| formula | symmetry | case | functional | remark | result |
|---|---|---|---|---|---|
| Hf₃SnS₇Se | No. 156 | - | HSE06+D3(BJ) | - | calculated lowest direct bandgap 2.188 eV |
| WPt₂Co | No. 63 | - | MS1 | doubtful: it includes the strain energy of another functional's geometry | ΔH_f -0.26 eV per atom |
| C₄H₄Br₂ | No. 2 | on the lattice of C4H4I2 | MS-PBEl | - | m_e* 2.03 m_e |
| ZnAl₂S₂TeSe | No. 1 | on the lattice of ZnGa2S2TeSe | PBEsol+U | - | harmonic average of the effective mass of holes over crystal directions 0.878 m_e |
| ordered Ti₀.₅Hf₀.₅N | No. 166 | at 8 GPa | optB88-vdW | - | density of states N(E) averaged over approximately E_F ± 0.2 eV 0.394 states/eV per atom; Fermi velocity averaged over the Fermi surface 6.360 10⁵ m/s |
| K₂WF₆ | No. 189 | - | GGA-PBEsol | - | ΔH_f -2.29 eV per atom |
| Hf₂Ni₂Au | No. 127 | - | HSE | - | volume per atom 15.9 Å³/atom |
| CsTiSe₂ | No. 15 | -1% biaxial strain in the (100) plane | HSE | - | net spin moment 0.25 μB per atom |